{"compound": "rhombohedral PrAlO3", "method": "the free ion's multiplets", "effective magnetic moment of the free f ion at 300 K [μ_B]": 3.6}
{"compound": "lanthanum indium oxide La3InO6", "space_group": "R-3", "system": "neutral V_O", "method": "r²SCAN", "M_tot(with vacancy) − M_tot(pristine) [μ_B]": 0.00}
{"compound": "La2GeSi3", "space_group": "Imm2", "method": "r²SCAN", "ΔE_f [eV per atom]": -0.71}
{"compound": "potassium palladium germanide K2Pd3Ge3", "space_group": "P4/nmm", "method": "r2SCAN+rVV10", "calculated E_g [eV]": 0.00}
{"compound": "Ca2As2O7(201) surface", "space_group": "P4_12_12", "method": "r²SCAN", "surface energy per unit area [J m⁻²]": 0.82}
{"compound": "hafnium zinc phosphide HfZnP2", "space_group": "P3m1", "method": "HSE", "volumetric mass density [g/cc]": 6.45, "decomposition energy (negative if stable) [meV/atom]": 130}
{"compound": "cesium zirconium nitride CsZr2N3", "space_group": "I4/mmm", "method": "r²SCAN", "volumetric mass density [g/cc]": 5.98, "decomposition energy (negative if stable) [meV/atom]": 22, "cohesive energy [eV per atom]": 5.81}
{"compound": "TlLa15AcIr15O48", "space_group": "P1", "method": "r2SCANh", "net magnetic moment μ [μB/atom]": 0.00}
{"compound": "Ge16PF31", "space_group": "P1", "method": "r2SCAN+D4", "remark": "the magnetic order is undecided", "net magnetic moment μ [μB/atom]": 0.04}
{"compound": "tungsten molybdenum sulfide W2MoS6", "space_group": "Cmcm", "system": "neutral V_S, μ_S at the S-rich limit", "method": "r2SCAN+D4", "formation energy [eV]": 3.19}
{"compound": "titanium tantalum oxide TiTaO4", "space_group": "I4_1md", "method": "r²SCAN", "bulk modulus K [GPa]": 226}
{"compound": "B19 MoIr", "space_group": "Pmma", "method": "r²SCAN", "ΔE_f [eV per atom]": -0.34}
{"compound": "Sn2Nb2O7", "space_group": "C2/c", "method": "HSE", "ΔE_f [eV per atom]": -2.20}
{"compound": "copper vanadium oxide CuVO3", "space_group": "C2/c", "method": "r2SCAN+U", "shear modulus G [GPa]": 15, "Young's modulus [GPa]": 40}
{"compound": "In4SiTe4", "space_group": "Pa-3", "method": "HSE", "calculated E_g [eV]": 1.36}
{"compound": "potassium copper oxide KCu6O8", "space_group": "C2/m", "method": "r2SCAN+U+rVV10", "maximum atomic magnetic moment μ_max [μ_B]": 0.64, "magnetic polarization J [T]": 0.00, "energy advantage of parallel spin alignment over the best alternative arrangement [meV per magnetic atom]": -10}
{"compound": "SnBi4Po7", "space_group": "P-3m1", "method": "rev-vdW-DF2", "remark": "without spin-orbit coupling", "calculated E_g [eV]": 0.00}
{"compound": "SrCa2Ni3Ir3 intermetallic", "space_group": "P2", "method": "r²SCAN", "ΔE_f [eV per atom]": -0.34}
{"compound": "wurtzite ZnTe", "method": "a fit to the RPA's screening (on r2SCAN's bands)", "range-separation parameter μ [Å⁻¹]": 1.18}
{"compound": "BaAuC6", "space_group": "R-3m", "method": "r2SCAN+rVV10", "net magnetic moment μ [μB/atom]": 0.00}
{"compound": "tantalum vanadium oxide TaVO4", "space_group": "I-4m2", "method": "HSE", "calculated direct band gap [eV]": 1.76, "volumetric mass density [g/cc]": 6.72, "decomposition energy (negative if stable) [meV/atom]": 43}
{"compound": "Ta3Nb2S2", "space_group": "I4/mmm", "method": "r²SCAN", "shear modulus G [GPa]": 55, "Young's modulus [GPa]": 137}
{"compound": "MgNiTa4O12", "space_group": "Cmmm", "method": "PBE0", "net magnetic moment μ [μB/atom]": 0.00}
{"compound": "mercury palladium iridium telluride Hg3Pd2Ir3Te6", "space_group": "Cmcm", "method": "r²SCAN", "volumetric mass density [g/cc]": 10.59, "decomposition energy (negative if stable) [meV/atom]": 51, "cohesive energy [eV per atom]": 3.43, "DOS(E_F) [per eV per atom]": 0.31}
{"compound": "Sn2TeS", "space_group": "P2_1/m", "system": "H_i", "method": "r2SCAN+rVV10, against HSE06's band edges", "donor depth below E_c [eV]": 0.47, "acceptor ionization energy [eV]": 0.33, "energy separation between the deepest defect level and the nearest band edge [eV]": 0.33, "E_f(H_i⁺, E_F = E_VBM) [eV]": 1.32}
{"compound": "Pd4PtCu4Zn", "space_group": "R3m", "system": "(11-20) surface", "method": "r²SCAN", "remark": "on (11−20), next to Cu and Pd", "r2SCAN final-state (FS) energy of H2 split into neighbouring adsorbates [eV]": -0.86}
{"compound": "niobium copper silicide Nb5Cu4Si4", "space_group": "I4/m", "method": "r²SCAN", "net magnetic moment μ [μB/atom]": 0.00}
{"compound": "SnP2O7", "space_group": "P-1", "method": "r2SCAN+rVV10", "shear modulus G [GPa]": 28, "Young's modulus [GPa]": 70}
{"compound": "VNiPt2 intermetallic", "space_group": "Pmmn", "system": "(101) surface plane, ISPIN = 1", "method": "r²SCAN", "work function [eV]": 4.36}
{"compound": "indium iridium molybdenum oxide In15IrMo8O48", "space_group": "Fmm2", "method": "r2SCANh", "volume per atom [Å³/atom]": 12.1}
{"compound": "silver iodide AgI", "space_group": "I4/mmm", "method": "HSE06+D3", "calculated E_g [eV]": 1.34, "experiment": "AgI (wurtzite, P63mc): band gap 2.8 eV (300 K)"}
{"compound": "Ni16MoSi7O32", "space_group": "P-43m", "method": "r2SCAN+U", "maximum atomic magnetic moment μ_max [μ_B]": 1.70, "magnetic polarization J [T]": 0.00, "energy advantage of parallel spin alignment over the best alternative arrangement [meV per magnetic atom]": -26.2}